Calculated properties

crystal & symmetry & theory & result \\
\hline
Mg$_3$Ru$_2$PtSn$_3$ & #189 & r2SCAN & electric field gradient V$_{zz}$ at Pt 25.8 ×10²¹ V/m²; asymmetry parameter of the electric field gradient at Pt 0.00 \\
Na3Ce3SnS8 & R-3m & r2SCAN+rVV10 & electric field gradient V$_{zz}$ at Na -0.22 ×10²¹ V/m²; asymmetry parameter of the electric field gradient at Na 0.23; unsigned quadrupole coupling constant (QCC) of Na 0.556 MHz; frequency of the uppermost Na NQR line 0.280 MHz; electric field gradient V$_{zz}$ at Sn -1.10 ×10²¹ V/m²; asymmetry parameter of the electric field gradient at Sn 0.00 \\
Sr$_8$Zn$_2$Ga & #12 & r2SCAN & electric field gradient V$_{zz}$ at Zn -2.08 ×10²¹ V/m²; asymmetry parameter of the electric field gradient at Zn 0.83; unsigned quadrupole coupling constant (QCC) of Zn 6.14 MHz; frequency of the uppermost Zn NQR line 1.67 MHz; electric field gradient V$_{zz}$ at Ga 3.15 ×10²¹ V/m²; asymmetry parameter of the electric field gradient at Ga 0.59 \\
HfIrAl & #189 & r2SCAN & electric field gradient V$_{zz}$ at Hf 11.0 ×10²¹ V/m²; unsigned quadrupole coupling constant (QCC) of Hf 899 MHz; frequency of the uppermost Hf NQR line 192 MHz \\
Mo$_{12}$PtGe$_3$ & #47 & r2SCAN & electric field gradient V$_{zz}$ at Pt 1.41 ×10²¹ V/m²; asymmetry parameter of the electric field gradient at Pt 0.57 \\
Nb2Mn3Ru & C2 & r2SCAN & electric field gradient V$_{zz}$ at Nb -2.00 ×10²¹ V/m²; asymmetry parameter of the electric field gradient at Nb 0.39; unsigned quadrupole coupling constant (QCC) of Nb 15.5 MHz; frequency of the uppermost Nb NQR line 2.55 MHz; electric field gradient V$_{zz}$ at Ru -1.14 ×10²¹ V/m²; asymmetry parameter of the electric field gradient at Ru 0.16 \\
DyPtSi & Pnma & r2SCAN & electric field gradient V$_{zz}$ at Pt 15.9 ×10²¹ V/m²; asymmetry parameter of the electric field gradient at Pt 0.30 \\
RuPt$_4$ & #166 & r2SCAN & electric field gradient V$_{zz}$ at Ru 1.61 ×10²¹ V/m²; unsigned quadrupole coupling constant (QCC) of Ru 17.9 MHz; frequency of the uppermost Ru NQR line 5.38 MHz \\
La$_3$Ru$_2$Au & #123 & r2SCAN & electric field gradient V$_{zz}$ at Ru 2.38 ×10²¹ V/m²; unsigned quadrupole coupling constant (QCC) of Ru 26.5 MHz; frequency of the uppermost Ru NQR line 7.94 MHz; electric field gradient V$_{zz}$ at Au 2.08 ×10²¹ V/m²; asymmetry parameter of the electric field gradient at Au 0.00 \\
La$_2$PtSn$_3$ & #25 & r2SCAN & electric field gradient V$_{zz}$ at Pt 25.4 ×10²¹ V/m²; asymmetry parameter of the electric field gradient at Pt 0.53 \\
Y$_6$Mg$_5$Au & #65 & r2SCAN & electric field gradient V$_{zz}$ at Au -5.29 ×10²¹ V/m²; asymmetry parameter of the electric field gradient at Au 1; unsigned quadrupole coupling constant (QCC) of Au 69.9 MHz; frequency of the uppermost Au NQR line 40.3 MHz \\
Pb$_2$HgNpO$_6$ & #146 & r2SCAN & electric field gradient V$_{zz}$ at Hg 9.36 ×10²¹ V/m²; asymmetry parameter of the electric field gradient at Hg 0.00; unsigned quadrupole coupling constant (QCC) of Hg 87.6 MHz; frequency of the uppermost Hg NQR line 43.8 MHz \\
CsIrO$_4$ & #88 & r2SCAN & electric field gradient V$_{zz}$ at Ir 2.45 ×10²¹ V/m²; asymmetry parameter of the electric field gradient at Ir 0.02 \\
TiAuGa$_2$ & #63 & r2SCAN & electric field gradient V$_{zz}$ at Au -12.5 ×10²¹ V/m²; asymmetry parameter of the electric field gradient at Au 0.29 \\
Hf6PtIn2 & P-62m & r2SCAN & electric field gradient V$_{zz}$ at Pt 47.4 ×10²¹ V/m²; asymmetry parameter of the electric field gradient at Pt 0.00 \\
La$_4$AgAuN & #63 & r2SCAN & electric field gradient V$_{zz}$ at Au 35.7 ×10²¹ V/m²; asymmetry parameter of the electric field gradient at Au 0.04; unsigned quadrupole coupling constant (QCC) of Au 473 MHz; frequency of the uppermost Au NQR line 236 MHz \\
FeAuAl$_2$ & #123 & r2SCAN & electric field gradient V$_{zz}$ at Au 18.4 ×10²¹ V/m²; asymmetry parameter of the electric field gradient at Au 0.00; unsigned quadrupole coupling constant (QCC) of Au 243 MHz; frequency of the uppermost Au NQR line 121 MHz \\
Ba8NiRh2 & C2/m & r2SCAN+rVV10 & electric field gradient V$_{zz}$ at Ni 2.88 ×10²¹ V/m²; asymmetry parameter of the electric field gradient at Ni 0.10; unsigned quadrupole coupling constant (QCC) of Ni 11.3 MHz; frequency of the uppermost Ni NQR line 5.64 MHz; electric field gradient V$_{zz}$ at Rh 4.56 ×10²¹ V/m²; asymmetry parameter of the electric field gradient at Rh 0.69 \\
SrCa3Pd & Pm-3m & r2SCAN & electric field gradient V$_{zz}$ at Sr 0.00 ×10²¹ V/m²; electric field gradient V$_{zz}$ at Ca -3.87 ×10²¹ V/m²; asymmetry parameter of the electric field gradient at Ca 0.00; unsigned quadrupole coupling constant (QCC) of Ca 3.82 MHz; frequency of the uppermost Ca NQR line 0.818 MHz; electric field gradient V$_{zz}$ at Pd 0.00 ×10²¹ V/m² \\
Hf2Rh2Au & P4/mbm & r2SCAN & electric field gradient V$_{zz}$ at Au 34.4 ×10²¹ V/m²; asymmetry parameter of the electric field gradient at Au 0.00; unsigned quadrupole coupling constant (QCC) of Au 455 MHz; frequency of the uppermost Au NQR line 227 MHz \\
SrLa$_2$Zn & #99 & r2SCAN & electric field gradient V$_{zz}$ at Sr -3.23 ×10²¹ V/m²; asymmetry parameter of the electric field gradient at Sr 0.16; unsigned quadrupole coupling constant (QCC) of Sr 23.8 MHz; frequency of the uppermost Sr NQR line 3.97 MHz; electric field gradient V$_{zz}$ at Zn -0.84 ×10²¹ V/m²; asymmetry parameter of the electric field gradient at Zn 0.12 \\
Ba$_2$SrCaPt & #123 & r2SCAN & electric field gradient V$_{zz}$ at Pt -7.88 ×10²¹ V/m²; asymmetry parameter of the electric field gradient at Pt 0.00 \\
LaPt$_2$In$_3$ & #191 & r2SCAN & electric field gradient V$_{zz}$ at Pt -4.86 ×10²¹ V/m²; asymmetry parameter of the electric field gradient at Pt 0.00 \\
UAuSn & #194 & r2SCAN & electric field gradient V$_{zz}$ at Au 20.3 ×10²¹ V/m²; asymmetry parameter of the electric field gradient at Au 0.06; unsigned quadrupole coupling constant (QCC) of Au 269 MHz; frequency of the uppermost Au NQR line 135 MHz \\